Relaxed structures from a DFT study of V at the coincidence interface of Ru(0001) with β-Si3N4(0001)

They can include metastable forms and reference structures, such as a clean host or a free molecule. Learned potentials proposed many of the starting structures, and made any amorphous part.

A periodic cell (Ru95V), relaxed in r2SCAN:
96
Lattice="10.8164 0 0 -5.4082 9.3673 0 0 0 12.787" pbc="T T T"
V -0.003 1.561 1.065
Ru 2.702 1.568 1.064
Ru 5.406 1.56 1.064
Ru 8.11 1.568 1.065
Ru -1.361 3.898 1.064
Ru 1.357 3.899 1.064
Ru 4.051 3.9 1.064
Ru 6.761 3.901 1.065
Ru -2.706 6.245 1.064
Ru -0.002 6.242 1.064
Ru 2.701 6.245 1.064
Ru 5.406 6.248 1.064
Ru -4.065 8.582 1.064
Ru -1.355 8.587 1.065
Ru 1.351 8.587 1.064
Ru 4.061 8.582 1.065
Ru 1.345 0.784 3.186
Ru 4.053 0.781 3.196
Ru 6.76 0.78 3.196
Ru 9.468 0.783 3.186
Ru -0.002 3.116 3.186
Ru 2.699 3.12 3.193
Ru 5.406 3.121 3.195
Ru 8.113 3.12 3.193
Ru -1.353 5.463 3.196
Ru 1.349 5.463 3.196
Ru 4.053 5.465 3.195
Ru 6.759 5.465 3.195
Ru -2.707 7.807 3.196
Ru -0.003 7.806 3.196
Ru 2.703 7.807 3.196
Ru 5.406 7.809 3.193
Ru -0.002 1.561 5.315
Ru 2.702 1.565 5.33
Ru 5.406 1.562 5.328
Ru 8.11 1.565 5.331
Ru -1.357 3.901 5.33
Ru 1.354 3.9 5.33
Ru 4.054 3.902 5.325
Ru 6.759 3.902 5.325
Ru -2.707 6.244 5.328
Ru -0.002 6.244 5.327
Ru 2.702 6.244 5.327
Ru 5.406 6.245 5.326
Ru -4.061 8.584 5.33
Ru -1.354 8.586 5.327
Ru 1.35 8.586 5.327
Ru 4.057 8.584 5.33
Ru 1.349 0.781 7.458
Ru 4.056 0.78 7.458
Ru 6.756 0.78 7.458
Ru 9.463 0.781 7.458
Ru -0.002 3.121 7.458
Ru 2.7 3.122 7.458
Ru 5.406 3.122 7.458
Ru 8.112 3.121 7.457
Ru -1.355 5.465 7.458
Ru 1.351 5.465 7.458
Ru 4.054 5.464 7.458
Ru 6.759 5.464 7.458
Ru -2.705 7.805 7.458
Ru -0.002 7.806 7.458
Ru 2.701 7.805 7.458
Ru 5.406 7.808 7.458
Ru -0.002 1.561 9.6
Ru 2.702 1.565 9.585
Ru 5.406 1.561 9.588
Ru 8.11 1.565 9.585
Ru -1.358 3.9 9.586
Ru 1.353 3.9 9.586
Ru 4.054 3.902 9.59
Ru 6.759 3.902 9.59
Ru -2.707 6.244 9.588
Ru -0.002 6.244 9.588
Ru 2.703 6.244 9.588
Ru 5.407 6.245 9.59
Ru -4.062 8.584 9.585
Ru -1.354 8.586 9.589
Ru 1.35 8.586 9.588
Ru 4.057 8.584 9.585
Ru 1.345 0.783 11.729
Ru 4.053 0.781 11.719
Ru 6.759 0.781 11.719
Ru 9.468 0.783 11.729
Ru -0.002 3.116 11.729
Ru 2.699 3.12 11.723
Ru 5.406 3.121 11.72
Ru 8.114 3.12 11.723
Ru -1.353 5.463 11.719
Ru 1.349 5.463 11.719
Ru 4.054 5.465 11.72
Ru 6.759 5.465 11.72
Ru -2.706 7.807 11.719
Ru -0.002 7.806 11.72
Ru 2.703 7.807 11.719
Ru 5.406 7.809 11.722

A periodic cell (Ru96V), relaxed in r2SCAN:
97
Lattice="10.8164 0 0 -5.4082 9.3673 0 0 0 12.787" pbc="T T T"
V 0.41 0.565 0.001
Ru -1.329 3.945 1.048
Ru 2.722 1.516 1.072
Ru 5.439 1.518 1.088
Ru 8.114 1.511 1.083
Ru 1.405 3.879 1.074
Ru 4.089 3.853 1.071
Ru 6.804 3.863 1.071
Ru -2.627 6.185 1.078
Ru 0.045 6.198 1.069
Ru 2.753 6.215 1.071
Ru 5.449 6.187 1.086
Ru -1.312 8.534 1.077
Ru 4.057 8.503 1.104
Ru 1.416 8.551 1.072
Ru -3.919 8.368 1.213
Ru -0.178 1.827 1.505
Ru 1.408 0.731 3.243
Ru 4.088 0.744 3.2
Ru 6.792 0.745 3.212
Ru 2.746 3.085 3.2
Ru 5.457 3.09 3.189
Ru 8.16 3.096 3.217
Ru -1.305 5.439 3.23
Ru 1.412 5.444 3.216
Ru 4.099 5.423 3.203
Ru 6.813 5.417 3.207
Ru 0.056 7.772 3.201
Ru 2.757 7.77 3.228
Ru 5.439 7.753 3.233
Ru 9.43 0.691 3.307
Ru -2.615 7.756 3.276
Ru 0.084 3.238 3.391
Ru 0.05 1.528 5.349
Ru 2.759 1.529 5.331
Ru 5.459 1.532 5.324
Ru 4.117 3.872 5.327
Ru 6.814 3.867 5.337
Ru -2.652 6.197 5.345
Ru 0.056 6.218 5.346
Ru 2.759 6.213 5.34
Ru 5.461 6.196 5.332
Ru -4.005 8.546 5.341
Ru 1.403 8.55 5.335
Ru -1.287 8.552 5.327
Ru 8.142 1.537 5.352
Ru -1.327 3.89 5.373
Ru 1.437 3.898 5.377
Ru 4.108 8.537 5.364
Ru 4.146 0.729 7.424
Ru 2.769 3.13 7.42
Ru -2.628 7.754 7.448
Ru 5.452 7.761 7.436
Ru 1.411 0.743 7.45
Ru 6.806 0.737 7.455
Ru 9.517 0.74 7.458
Ru 0.057 3.089 7.468
Ru 5.47 3.094 7.453
Ru 8.164 3.097 7.473
Ru -1.29 5.428 7.475
Ru 1.407 5.436 7.471
Ru 4.114 5.432 7.46
Ru 6.817 5.425 7.465
Ru 0.054 7.77 7.463
Ru 2.749 7.763 7.468
Ru 2.879 1.63 9.402
Ru 8.139 1.548 9.526
Ru -4.005 8.447 9.494
Ru 0.041 1.521 9.556
Ru 5.475 1.526 9.569
Ru -1.287 3.848 9.599
Ru 1.412 3.856 9.599
Ru 4.121 3.881 9.582
Ru 6.817 3.869 9.599
Ru -2.636 6.191 9.588
Ru 0.059 6.205 9.611
Ru 2.759 6.196 9.597
Ru 5.463 6.207 9.571
Ru -1.287 8.55 9.582
Ru 1.398 8.544 9.593
Ru 4.108 8.524 9.568
Ru 1.792 0.7 11.287
Ru 9.321 0.727 11.59
Ru 6.784 0.753 11.721
Ru 0.065 3.049 11.727
Ru 2.771 3.093 11.726
Ru 5.458 3.074 11.731
Ru 8.161 3.067 11.723
Ru -1.291 5.404 11.712
Ru 1.406 5.403 11.728
Ru 4.119 5.427 11.729
Ru 6.81 5.437 11.727
Ru -2.636 7.718 11.719
Ru 2.746 7.747 11.714
Ru 5.448 7.697 11.695
Ru 0.055 7.759 11.729
Ru 4.199 0.755 11.754

A periodic cell (N96Ru149Si72V), relaxed in r2SCAN with the first 67 atoms held:
318
Lattice="13.5215 0 0 -6.7608 11.71 0 0 0 24.551" pbc="T T T"
Ru 2.24 0.791 0.638
Ru 4.955 5.45 0.638
Ru -3.128 5.488 0.618
Ru -0.438 5.472 0.638
Ru 6.314 7.772 0.618
Ru -3.189 10.163 0.618
Ru 4.944 0.763 0.735
Ru -0.457 0.888 0.662
Ru -1.814 3.144 0.735
Ru 6.22 3.066 0.662
Ru 9.002 3.11 0.68
Ru 7.588 5.405 0.707
Ru -1.715 7.775 0.707
Ru 0.995 7.759 0.662
Ru 3.627 7.806 0.735
Ru -0.434 10.147 0.68
Ru -5.877 10.243 0.707
Ru 4.95 10.166 0.68
Ru 7.614 0.785 0.839
Ru 10.392 0.82 0.839
Ru 3.578 3.05 0.823
Ru 0.849 3.183 0.823
Ru 2.329 5.48 0.823
Ru -4.508 7.808 0.788
Ru 2.273 10.108 0.839
N 11.282 1.07 21.818
N 2.063 1.39 21.819
N 6.953 1.432 21.818
N 4.525 4.998 21.819
N 0.169 5.326 21.819
N 8.827 5.316 21.804
N -2.257 8.893 21.804
N 2.044 9.211 21.818
N 6.948 9.215 21.804
Si 9.543 3.704 21.879
Si -1.563 5.524 21.944
Si 5.563 6.399 21.944
Si 5.194 9.401 21.879
Si -1.219 10.318 21.879
Si -4.003 11.5 21.944
N 4.497 0.027 22.009
Si 5.221 1.648 21.953
Si -1.186 2.462 21.953
N -2.228 3.9 22.009
Si 2.723 7.603 21.953
N 4.488 7.787 22.009
N 9.013 0.001 23.216
Si 10.805 0.17 23.215
Si 7.971 1.469 23.215
N 8.974 2.833 23.203
N 2.252 3.904 23.213
Si 8.375 6.158 23.232
N -4.508 7.808 23.184
Si -2.761 8.08 23.232
Si 7.904 9.185 23.232
Si 1.502 10.075 23.215
N -0.181 10.261 23.203
N 4.724 10.329 23.203
Si 1.597 2.174 23.281
Si 4.079 4.202 23.281
Si 1.082 5.337 23.281
N -0.166 2.264 23.372
N 4.882 2.631 23.372
N -2.109 6.414 23.38
N 6.606 6.427 23.38
N 2.041 6.818 23.372
N -4.501 10.583 23.38
Ru 10.34 3.918 2.737
Ru 4.986 8.603 2.737
Ru -1.803 10.9 2.738
Ru 0.915 1.542 2.779
Ru 3.597 1.509 2.807
Ru 6.29 1.57 2.788
Ru 11.735 1.579 2.789
Ru -0.493 3.939 2.807
Ru 2.254 3.905 2.82
Ru 4.968 3.926 2.779
Ru 7.652 3.889 2.763
Ru -1.826 6.237 2.842
Ru 0.878 6.246 2.78
Ru 9.012 6.203 2.767
Ru 3.657 6.266 2.809
Ru 6.313 6.271 2.84
Ru -3.114 8.609 2.757
Ru -0.433 8.587 2.765
Ru 2.258 8.568 2.787
Ru 7.625 8.614 2.756
Ru -4.487 10.917 2.843
Ru 6.301 10.947 2.764
Ru 8.994 1.583 2.866
Ru 0.895 10.902 2.864
Ru 3.634 10.94 2.864
Ru 2.25 0.778 4.909
Ru 4.96 0.773 4.935
Ru 7.646 0.779 4.936
Ru 10.368 0.794 4.935
Ru 13.068 0.783 4.925
Ru 0.886 3.117 4.926
Ru 3.617 3.116 4.927
Ru 6.308 3.119 4.927
Ru 9.013 3.144 4.933
Ru 11.71 3.12 4.936
Ru -0.453 5.469 4.909
Ru 2.251 5.478 4.926
Ru 4.959 5.462 4.91
Ru 7.665 5.458 4.904
Ru 10.354 5.454 4.921
Ru -1.803 7.816 4.912
Ru 0.901 7.806 4.93
Ru 3.608 7.816 4.935
Ru 6.304 7.82 4.927
Ru 9.012 7.806 4.904
Ru -3.143 10.149 4.921
Ru -0.472 10.14 4.927
Ru 2.26 10.136 4.934
Ru 4.973 10.136 4.925
Ru 7.649 10.151 4.904
Ru 2.255 3.906 7.046
Ru -3.162 8.587 7.041
Ru 7.669 8.578 7.047
Ru 11.737 1.548 7.091
Ru 0.901 1.568 7.092
Ru 3.61 1.583 7.095
Ru 6.315 1.584 7.093
Ru 9.021 1.565 7.098
Ru -0.436 3.891 7.098
Ru 4.957 3.9 7.091
Ru 7.675 3.9 7.061
Ru 10.373 3.882 7.063
Ru 0.906 6.245 7.091
Ru 3.585 6.242 7.092
Ru 6.312 6.248 7.067
Ru -1.801 6.258 7.074
Ru 9.02 6.26 7.061
Ru -0.456 8.596 7.074
Ru 2.234 8.581 7.092
Ru 4.941 8.59 7.075
Ru -4.513 10.928 7.082
Ru -1.792 10.945 7.074
Ru 0.898 10.933 7.089
Ru 3.604 10.925 7.09
Ru 6.304 10.925 7.067
Ru 7.73 5.455 9.143
Ru 10.335 5.462 9.149
Ru -3.154 10.136 9.15
Ru -0.427 0.745 9.246
Ru 2.249 0.803 9.163
Ru 7.662 0.79 9.218
Ru 10.379 0.767 9.217
Ru 4.963 0.854 9.212
Ru -1.744 3.08 9.206
Ru 9.016 3.123 9.222
Ru 4.936 5.448 9.155
Ru -0.436 5.455 9.16
Ru 3.538 7.775 9.212
Ru 6.323 7.816 9.152
Ru 9.007 7.793 9.215
Ru -1.84 7.859 9.165
Ru 2.237 10.143 9.218
Ru 7.624 10.098 9.152
Ru -0.446 10.153 9.213
Ru 4.946 10.151 9.211
Ru 0.901 3.09 9.265
Ru 3.639 3.14 9.265
Ru 6.336 3.164 9.255
Ru 2.221 5.482 9.264
Ru 0.856 7.803 9.25
Ru -1.882 6.273 11.117
Ru 6.375 6.263 11.095
Ru -4.518 10.876 11.111
Ru 10.498 3.888 11.222
Ru 4.899 8.47 11.219
Ru -1.87 11.044 11.221
Ru 11.727 1.411 11.287
Ru 9.043 1.505 11.265
Ru 6.431 1.636 11.289
Ru 2.257 3.901 11.259
Ru 7.722 4.013 11.332
Ru -3.127 8.632 11.313
Ru -0.559 8.555 11.334
Ru 2.127 8.65 11.287
Ru 7.602 8.581 11.312
Ru 3.547 10.93 11.266
Ru 6.381 10.855 11.329
Ru 0.93 10.972 11.268
Ru 0.971 1.506 11.357
Ru 3.565 1.658 11.383
Ru -0.348 3.904 11.382
Ru 4.978 3.998 11.354
Ru 0.814 6.218 11.356
Ru 3.542 6.164 11.379
V 9.046 6.183 11.466
N 2.102 1.391 13.221
N 4.518 5.033 13.221
N 0.143 5.295 13.22
N 8.713 5.33 13.237
N -2.146 8.768 13.226
N 7.013 9.37 13.227
N 11.312 1.209 13.322
N 6.818 1.386 13.323
Si 5.108 1.552 13.33
Si -1.214 2.609 13.327
Si 9.372 3.728 13.307
Si -1.597 5.584 13.284
Si 5.648 6.383 13.274
Si 2.875 7.555 13.329
N 2.165 9.12 13.322
Si 5.305 9.534 13.309
Si -1.149 10.166 13.309
Si -4.045 11.451 13.281
N 11.136 3.969 13.367
N 4.646 7.879 13.355
N -2.251 11.566 13.358
N 2.255 3.908 14.513
N 9.016 0.004 14.552
Si 10.769 0.255 14.626
Si 7.918 1.393 14.627
Si 1.57 2.298 14.617
Si 3.992 4.12 14.615
Si 1.2 5.305 14.614
N -4.5 7.817 14.585
Si -2.743 7.975 14.643
Si 7.999 9.253 14.642
Si 1.603 10.068 14.626
N -0.175 2.519 14.722
N 4.669 2.495 14.724
N 8.926 2.841 14.708
Si 8.289 6.22 14.663
N 6.565 6.377 14.746
N 2.27 6.703 14.721
N -0.153 10.228 14.707
N 4.748 10.365 14.706
N -4.509 10.655 14.746
N -2.044 6.392 14.75
N 4.521 0.005 16.111
N 11.27 1.058 16.113
N 2.024 1.435 16.096
N 6.974 1.426 16.115
Si 5.223 1.627 16.142
Si -1.203 2.474 16.142
Si 9.501 3.712 16.12
N 11.266 3.895 16.114
N 4.512 4.941 16.096
N 0.23 5.342 16.096
N 8.789 5.333 16.101
Si -1.532 5.51 16.146
Si 5.54 6.381 16.142
Si 2.746 7.615 16.141
N 4.503 7.815 16.109
N -2.24 8.848 16.093
N 2.044 9.232 16.114
N 6.987 9.249 16.091
Si 5.227 9.437 16.117
Si -1.198 10.278 16.118
Si -4 11.536 16.144
N 9.016 0.002 17.53
Si 10.773 0.196 17.538
Si 7.969 1.427 17.539
Si 1.54 2.29 17.538
N 2.255 3.906 17.52
Si 4.011 4.095 17.537
Si 1.213 5.333 17.537
Si 8.299 6.194 17.536
N -4.505 7.81 17.52
Si -2.746 7.995 17.53
Si 7.976 9.24 17.529
Si 1.545 10.093 17.539
N -0.219 2.461 17.581
N 4.742 2.486 17.581
N 8.997 2.868 17.555
N -2.013 6.383 17.579
N 6.535 6.363 17.578
N 2.241 6.77 17.58
N -0.217 10.265 17.555
N 4.746 10.294 17.553
N -4.517 10.682 17.577
N 4.506 0.004 19.029
N 11.288 1.037 18.981
N 2.018 1.425 18.982
N 6.982 1.452 18.981
Si 5.221 1.622 19.026
Si -1.207 2.477 19.026
Si 9.514 3.716 18.991
N -2.25 3.906 19.029
N 4.52 4.941 18.982
N 8.777 5.326 18.971
N 0.224 5.35 18.982
Si -1.536 5.521 19.023
Si 5.548 6.38 19.022
Si 2.748 7.616 19.026
N 4.507 7.805 19.028
N -2.238 8.844 18.968
N 2.014 9.226 18.981
N 6.985 9.256 18.967
Si 5.221 9.423 18.989
Si -1.212 10.287 18.989
Si -4.011 11.525 19.023
N 9.014 0.001 20.439
Si 10.777 0.182 20.407
Si 7.976 1.437 20.408
Si 1.539 2.287 20.418
N 9.018 2.867 20.42
N 2.253 3.905 20.441
Si 4.011 4.095 20.418
Si 1.209 5.332 20.418
Si 8.297 6.196 20.399
N -4.508 7.808 20.418
Si -2.752 7.994 20.397
Si 7.976 9.236 20.397
Si 1.528 10.094 20.408
N -0.231 10.282 20.42
N 4.733 10.275 20.419
N -0.216 2.463 20.47
N 4.736 2.487 20.47
N -2.029 6.383 20.467
N 6.54 6.375 20.467
N 2.24 6.764 20.47
N -4.512 10.667 20.466

A periodic cell (N96Ru149Si72V), relaxed in r2SCAN with the first 67 atoms held:
318
Lattice="13.5215 0 0 -6.7608 11.71 0 0 0 24.551" pbc="T T T"
Ru 2.24 0.791 0.638
Ru 4.955 5.45 0.638
Ru -3.128 5.488 0.618
Ru -0.438 5.472 0.638
Ru 6.314 7.772 0.618
Ru -3.189 10.163 0.618
Ru 4.944 0.763 0.735
Ru -0.457 0.888 0.662
Ru -1.814 3.144 0.735
Ru 6.22 3.066 0.662
Ru 9.002 3.11 0.68
Ru 7.588 5.405 0.707
Ru -1.715 7.775 0.707
Ru 0.995 7.759 0.662
Ru 3.627 7.806 0.735
Ru -0.434 10.147 0.68
Ru -5.877 10.243 0.707
Ru 4.95 10.166 0.68
Ru 7.614 0.785 0.839
Ru 10.392 0.82 0.839
Ru 3.578 3.05 0.823
Ru 0.849 3.183 0.823
Ru 2.329 5.48 0.823
Ru -4.508 7.808 0.788
Ru 2.273 10.108 0.839
N 11.282 1.07 21.818
N 2.063 1.39 21.819
N 6.953 1.432 21.818
N 4.525 4.998 21.819
N 0.169 5.326 21.819
N 8.827 5.316 21.804
N -2.257 8.893 21.804
N 2.044 9.211 21.818
N 6.948 9.215 21.804
Si 9.543 3.704 21.879
Si -1.563 5.524 21.944
Si 5.563 6.399 21.944
Si 5.194 9.401 21.879
Si -1.219 10.318 21.879
Si -4.003 11.5 21.944
N 4.497 0.027 22.009
Si 5.221 1.648 21.953
Si -1.186 2.462 21.953
N -2.228 3.9 22.009
Si 2.723 7.603 21.953
N 4.488 7.787 22.009
N 9.013 0.001 23.216
Si 10.805 0.17 23.215
Si 7.971 1.469 23.215
N 8.974 2.833 23.203
N 2.252 3.904 23.213
Si 8.375 6.158 23.232
N -4.508 7.808 23.184
Si -2.761 8.08 23.232
Si 7.904 9.185 23.232
Si 1.502 10.075 23.215
N -0.181 10.261 23.203
N 4.724 10.329 23.203
Si 1.597 2.174 23.281
Si 4.079 4.202 23.281
Si 1.082 5.337 23.281
N -0.166 2.264 23.372
N 4.882 2.631 23.372
N -2.109 6.414 23.38
N 6.606 6.427 23.38
N 2.041 6.818 23.372
N -4.501 10.583 23.38
Ru 10.343 3.921 2.738
Ru 4.988 8.603 2.737
Ru -1.801 10.902 2.737
Ru 0.919 1.542 2.788
Ru 3.598 1.51 2.805
Ru 6.292 1.57 2.789
Ru 11.737 1.579 2.787
Ru -0.491 3.94 2.807
Ru 2.258 3.906 2.822
Ru 4.97 3.925 2.781
Ru 7.653 3.89 2.764
Ru -1.824 6.235 2.845
Ru 0.881 6.245 2.779
Ru 9.015 6.202 2.758
Ru 3.66 6.264 2.809
Ru 6.316 6.27 2.843
Ru -3.113 8.607 2.756
Ru -0.428 8.588 2.763
Ru 2.261 8.567 2.787
Ru 7.627 8.613 2.757
Ru -4.486 10.917 2.842
Ru 6.304 10.946 2.764
Ru 8.997 1.583 2.865
Ru 0.898 10.903 2.864
Ru 3.637 10.94 2.863
Ru -0.448 0.782 4.926
Ru 2.255 0.776 4.914
Ru 4.967 0.772 4.935
Ru 7.652 0.779 4.934
Ru 10.373 0.794 4.933
Ru 0.893 3.115 4.922
Ru 3.62 3.115 4.93
Ru 6.316 3.12 4.928
Ru 9.02 3.143 4.925
Ru 11.714 3.121 4.941
Ru -0.449 5.47 4.909
Ru 2.258 5.481 4.929
Ru 4.967 5.464 4.912
Ru 7.669 5.456 4.907
Ru 10.361 5.452 4.924
Ru -4.504 7.806 4.906
Ru -1.796 7.814 4.901
Ru 0.908 7.806 4.926
Ru 3.614 7.817 4.934
Ru 6.308 7.818 4.922
Ru -3.136 10.143 4.914
Ru -0.466 10.141 4.924
Ru 2.267 10.136 4.933
Ru 4.976 10.134 4.925
Ru 7.653 10.15 4.91
Ru 2.268 3.902 7.043
Ru 9.028 6.262 7.048
Ru -3.162 8.581 7.043
Ru 0.913 1.567 7.108
Ru 3.619 1.587 7.084
Ru 6.326 1.584 7.091
Ru 9.03 1.563 7.094
Ru 11.741 1.559 7.084
Ru -0.435 3.889 7.087
Ru 4.963 3.899 7.093
Ru 7.681 3.9 7.073
Ru 10.384 3.885 7.077
Ru 0.915 6.244 7.092
Ru 3.598 6.24 7.094
Ru 6.326 6.241 7.083
Ru -1.792 6.252 7.081
Ru -0.444 8.596 7.065
Ru 2.244 8.58 7.09
Ru 4.951 8.589 7.076
Ru 7.68 8.576 7.05
Ru -4.507 10.921 7.072
Ru -1.786 10.945 7.068
Ru 0.908 10.936 7.087
Ru 3.615 10.928 7.092
Ru 6.314 10.922 7.064
Ru -1.818 7.863 9.149
Ru -3.136 10.128 9.135
Ru -0.4 0.747 9.235
Ru 2.257 0.798 9.173
Ru 4.973 0.849 9.211
Ru 7.68 0.794 9.22
Ru 10.391 0.771 9.222
Ru -1.718 3.076 9.232
Ru 9.028 3.11 9.218
Ru -0.42 5.448 9.163
Ru 4.949 5.449 9.164
Ru -3.158 5.469 9.151
Ru 7.735 5.454 9.156
Ru -4.498 7.806 9.233
Ru 0.868 7.8 9.246
Ru 3.549 7.776 9.212
Ru 6.33 7.812 9.155
Ru 2.252 10.144 9.215
Ru 7.629 10.098 9.158
Ru -0.437 10.159 9.206
Ru 4.955 10.152 9.214
Ru 0.917 3.08 9.253
Ru 3.64 3.139 9.263
Ru 6.341 3.159 9.252
Ru 2.23 5.482 9.263
Ru -1.83 6.281 11.111
Ru 6.37 6.259 11.116
Ru -4.505 10.857 11.106
Ru 10.51 3.915 11.222
Ru 4.906 8.462 11.222
Ru -1.866 11.03 11.216
Ru 11.76 1.42 11.293
Ru 9.055 1.505 11.277
Ru 3.563 1.639 11.329
Ru 6.447 1.638 11.293
Ru 2.269 3.905 11.254
Ru 7.702 4.002 11.34
Ru 9.054 6.189 11.307
Ru -3.103 8.631 11.303
Ru -0.54 8.567 11.315
Ru 2.133 8.65 11.284
Ru 7.606 8.59 11.315
Ru 3.564 10.934 11.268
Ru 6.403 10.858 11.328
Ru 0.945 10.971 11.261
V 1.018 1.481 11.423
Ru -0.315 3.845 11.416
Ru 4.976 3.987 11.361
Ru 0.829 6.208 11.355
Ru 3.552 6.163 11.377
N 2.022 1.404 13.212
N 4.501 5.034 13.223
N 0.143 5.283 13.219
N 8.659 5.292 13.223
N -2.166 8.781 13.231
N 6.993 9.383 13.221
N 11.288 1.223 13.324
N 6.81 1.387 13.328
Si 5.104 1.567 13.325
Si -1.235 2.623 13.346
Si 9.365 3.726 13.31
Si -1.591 5.593 13.283
Si 5.622 6.39 13.282
Si 2.857 7.559 13.328
N 2.143 9.121 13.321
Si 5.282 9.547 13.307
Si -1.181 10.182 13.316
Si -4.081 11.475 13.27
N 11.124 3.987 13.364
N 4.627 7.889 13.358
N -2.281 11.59 13.351
N 2.243 3.909 14.526
N 9.003 0.005 14.555
Si 10.754 0.262 14.63
Si 7.909 1.394 14.631
Si 1.544 2.308 14.629
Si 3.979 4.123 14.62
Si 1.193 5.306 14.618
Si 8.269 6.213 14.637
N 9.003 7.816 14.576
Si -2.764 7.979 14.64
Si 7.984 9.256 14.635
Si 1.585 10.071 14.625
N -0.198 2.528 14.74
N 4.656 2.499 14.723
N 8.923 2.836 14.711
N -2.051 6.399 14.745
N 6.547 6.388 14.745
N 2.259 6.706 14.722
N -0.172 10.239 14.705
N 4.735 10.373 14.709
N -4.529 10.666 14.737
N 4.507 0.008 16.11
N 11.255 1.062 16.119
N 2.011 1.439 16.097
N 6.962 1.43 16.117
Si 5.212 1.629 16.141
Si 9.487 3.718 16.119
N 11.252 3.901 16.117
N 4.502 4.946 16.098
N 0.219 5.347 16.097
N 8.774 5.336 16.089
Si -1.543 5.515 16.144
Si 5.528 6.388 16.144
Si 2.734 7.62 16.141
N 4.491 7.821 16.11
N -2.256 8.852 16.093
N 2.028 9.234 16.112
N 6.976 9.253 16.089
Si 5.217 9.442 16.117
Si -1.213 10.281 16.119
Si -4.014 11.539 16.14
Si -1.221 2.48 16.154
N 9.005 0.004 17.532
Si 10.762 0.197 17.542
Si 7.959 1.43 17.54
Si 1.53 2.293 17.541
N 2.246 3.909 17.523
Si 4.003 4.097 17.539
Si 1.204 5.336 17.538
Si 8.289 6.197 17.528
N 9.007 7.812 17.518
Si -2.757 7.998 17.53
Si 7.966 9.241 17.526
Si 1.534 10.095 17.538
N -0.228 2.464 17.587
N 4.733 2.488 17.581
N 8.987 2.871 17.555
N -2.022 6.386 17.579
N 6.526 6.367 17.577
N 2.232 6.772 17.58
N -0.228 10.266 17.553
N 4.737 10.297 17.555
N -4.526 10.684 17.574
N 4.5 0.006 19.028
N 11.281 1.038 18.984
N 2.012 1.426 18.983
N 6.975 1.454 18.983
Si 5.215 1.623 19.026
Si -1.214 2.479 19.031
Si 9.507 3.718 18.989
N -2.256 3.908 19.031
N 4.515 4.943 18.983
N 8.771 5.329 18.966
N 0.218 5.353 18.983
Si -1.543 5.523 19.023
Si 5.543 6.382 19.023
Si 2.743 7.618 19.025
N 4.501 7.807 19.029
N -2.245 8.845 18.968
N 2.008 9.227 18.98
N 6.979 9.258 18.966
Si 5.216 9.424 18.989
Si -1.218 10.288 18.99
Si -4.017 11.525 19.02
N 9.011 0.002 20.44
Si 10.773 0.182 20.409
Si 7.973 1.439 20.407
Si 1.537 2.288 20.419
N 9.015 2.869 20.419
N 2.25 3.906 20.442
Si 4.008 4.096 20.419
Si 1.206 5.333 20.417
Si 8.294 6.196 20.397
N 9.011 7.809 20.417
Si -2.756 7.994 20.398
Si 7.973 9.236 20.396
Si 1.525 10.095 20.408
N -0.234 10.283 20.419
N 4.73 10.275 20.42
N -0.219 2.464 20.472
N 4.733 2.488 20.471
N -2.032 6.384 20.468
N 6.538 6.375 20.466
N 2.237 6.765 20.47
N -4.515 10.668 20.465
